Calculated properties

MgNiPd₆ [P4/mmm] was studied in DFT (r2SCAN), where its mean atomic volume equals 14.6 Å^3/atom.